Q: What does r²SCAN give for a neutral Ag monovacancy (V_Ag) in CrAgF₇ (space group Pnma, orthorhombic) (Ag-rich)?
A: The E_form is 3.83 eV.